{"formula": "α-quartz SiO2", "case": "B_Si-F_i pair, charge -1, C1 symmetry, local vibrational mode: the 2nd highest of 4", "xc": "RPBE at r2SCAN's lattice", "remark": "its lab check passed, but had no case like this", "harmonic wavenumber [cm-1]": 1305}
{"formula": "4H-SiC", "sg": "P63mc", "case": "Ti_Si-N_i pair, 4H polytype, charge -1, Cs symmetry, local vibrational mode: the 2nd highest of 4, an asymmetric Si-N-Ti stretch", "xc": "PBEsol at r2SCAN's lattice", "harmonic wavenumber [cm-1]": 1008}
{"formula": "β-Si3N4(0001) with 6.0 NH2/nm² and 6.0 NH/nm²", "case": "gain peak (mostly the antisymmetric C-H stretch of CH3 bonded to C) in the infrared difference spectrum (after less before, reacting groups only, field normal to the surface, 20 cm-1 line width) of the step N-H* + Hf(NEtMe)4 → N-Hf(NEtMe)3* + HNEtMe, 1.5 nm² cell", "xc": "r2SCAN+rVV10", "remark": "such values missed their lab check in r2SCAN+rVV10; the product may have lower forms", "harmonic wavenumber [cm-1]": 3095}
{"formula": "clean Si(111)-2×2 with adatoms", "case": "band of the umbrella of SiH3 bonded to Si (2 modes per cell) at the reacting site after the step Si2H6(g) → SiH3* + SiH3* (at an adatom and the nearest rest atom (bare Si and bare Si)), 1.5 nm² cell", "xc": "rev-vdW-DF2", "remark": "the product may have lower forms", "harmonic wavenumber (intensity-weighted mean) [cm-1]": 834}
{"formula": "dimerized Ge(100) slab (2×1 reconstruction, one terminal H per dimer atom)", "case": "band of the rock of CH3 bonded to N (mixed with the rock of CH3 bonded to C; the lower in wavenumber of 2 such; 4 modes per cell) at the reacting site after the step Ge-H* + Hf(NEtMe)4 → Ge-Hf(NEtMe)3* + HNEtMe, 1.3 nm² cell", "xc": "r2SCAN+rVV10", "remark": "the product may have lower forms", "harmonic wavenumber (intensity-weighted mean) [cm-1]": 1108, "harmonic wavenumber with D in place of H [cm-1]": 876}
{"formula": "hydroxylated α-Al2O3(0001), with 15.3 bridging OH per nm²", "case": "band of the symmetric C-H stretch of CH3 bonded to N (2 modes per cell) at the reacting site after the step O-H* + SiMe2(NMe2)2 → O-SiMe2(NMe2)* + HNMe2, 1.4 nm² cell", "xc": "r2SCAN+rVV10", "remark": "such values missed their lab check in r2SCAN+rVV10; the product may have lower forms", "harmonic wavenumber (intensity-weighted mean) [cm-1]": 2943, "anharmonic wavenumber (Morse estimate) [cm-1]": 2807, "harmonic wavenumber with D in place of H [cm-1]": 2117}
{"formula": "AlN(10-10) fully covered with Al–NH2 and N–H groups (one adsorbate per top-layer Al or N)", "case": "band of the bend of NH bonded to three Al (the higher in wavenumber of 2 such; one mode per cell) at the reacting site before the step N-H* + MoO2Cl2 → N-MoO2Cl* + HCl, 0.9 nm² cell", "xc": "rev-vdW-DF2", "harmonic wavenumber [cm-1]": 993}
{"formula": "bixbyite Y2O3", "case": "Al_Y-H_i pair, charge +1, C1 symmetry, local vibrational mode: the 2nd highest of 6, a bend or wag of H across its bond to O", "xc": "HSE06 at r2SCAN's lattice", "remark": "the structure may be metastable in r2SCAN", "harmonic wavenumber [cm-1]": 1029}
{"formula": "beta-Ga2O3", "case": "C_O-H_i pair, charge +1, at a 3-fold site of O, C1 symmetry, local vibrational mode: the highest of 4, mainly a stretch of O-H", "xc": "HSE06 at r2SCAN's lattice", "remark": "rough, as the stretch pulls hard on its neighbours", "harmonic wavenumber (80-site cell, one k-point) [cm-1]": 2429}
{"formula": "gaseous CClBrI", "case": "name: bromochloroiodomethyl radical", "xc": "ωB97X-D3(BJ)", "harmonic wavenumber (mode 1 of 6 in ascending order) [cm-1]": 149, "harmonic wavenumber (mode 2 of 6 in ascending order) [cm-1]": 193, "harmonic wavenumber (mode 3 of 6 in ascending order) [cm-1]": 206, "harmonic wavenumber (mode 4 of 6 in ascending order) [cm-1]": 346, "harmonic wavenumber (mode 5 of 6 in ascending order) [cm-1]": 825, "harmonic wavenumber (mode 6 of 6 in ascending order) [cm-1]": 913}
{"formula": "hydroxylated m-HfO2(-111) surface (OH coverage: 2.3 nm⁻² terminal, 2.3 nm⁻² bridging)", "case": "band of the bend of OH bonded to two Hf (mixed with the Hf-O stretch of OH bonded to two Hf; the 4th highest in wavenumber of 5 such; one mode per cell) at the reacting site after the step O-H* + HfCl4 → O-HfCl3* + HCl, 1.3 nm² cell", "xc": "r2SCAN+rVV10", "remark": "such values missed their lab check in r2SCAN+rVV10; the product may have lower forms; less sure, as it couples to atoms that were held", "harmonic wavenumber [cm-1]": 606}
{"formula": "clean Si0.75Ge0.25(001)-2×1", "case": "band of the rock of SiH2 bonded to two Si (mixed with the motion of the slab's own bonds; torsion of SiH2 bonded to Si; the lower in wavenumber of 2 such; one mode per cell) at the reacting site after the step Si2H6(g) → Si2H5* + H* (at the two atoms of one dimer (bare Si and bare Si)), 2.4 nm² cell", "xc": "r2SCAN+rVV10", "remark": "the product may have lower forms; less sure, as it couples to atoms that were held", "harmonic wavenumber [cm-1]": 343, "harmonic wavenumber with D in place of H [cm-1]": 258}
{"formula": "gaseous FeI(CO)⁺", "case": "quintet, cation of: carbonyliodoiron", "xc": "ωB97X-D3(BJ)", "harmonic wavenumber (mode 1 of 6 in ascending order) [cm-1]": 15, "harmonic wavenumber (mode 2 of 6 in ascending order) [cm-1]": 209, "harmonic wavenumber (mode 3 of 6 in ascending order) [cm-1]": 260, "harmonic wavenumber (mode 4 of 6 in ascending order) [cm-1]": 263, "harmonic wavenumber (mode 5 of 6 in ascending order) [cm-1]": 369, "harmonic wavenumber (mode 6 of 6 in ascending order) [cm-1]": 2370}
{"formula": "wurtzite GaN", "sg": "P63mc", "case": "H_i-N_i pair, charge +1, C1 symmetry, local vibrational mode: the highest of 7, mainly a stretch of N-H", "xc": "r2SCAN", "harmonic wavenumber [cm-1]": 3175, "harmonic wavenumber (D in place of the defect's H) [cm-1]": 2317, "harmonic wavenumber (¹⁵N in place of ¹⁴N at the defect's N) [cm-1]": 3169}